low-density amorphous InGaZnO4 (4.75 g/cm³), Zn atom (bonded to 4 O; 3.76 Å from the defect) at interstitial H (charge +1; as a hydroxyl; nearest metals Ga at 2.2 Å, Zn at 2.3 Å, Zn at 2.4 Å, In at 3.1 Å and Ga at 3.1 Å) / HSE06 on r2SCAN geometries (remark: such values missed their lab check; a learned potential made the glass; includes a lasting rearrangement of the glass) / ⁶⁷Zn NMR quadrupolar coupling parameter C_Q: 43.2 MHz
low quartz (silicon dioxide), gold substitutional on silicon (Au(Si)), charge 0, spin 1/2, about C1 symmetry, nucleus: Si with 4 O at 1.60 to 1.65 Å, 4.81 Å from the atom with the most spin / r2SCAN on HSE06 geometries (remark: the isotropic part lacks core polarization) / isotropic ²⁹Si hyperfine parameter A_iso: 13.7 MHz / anisotropic ²⁹Si hyperfine constant b (A∥ = a + 2b): -0.31 MHz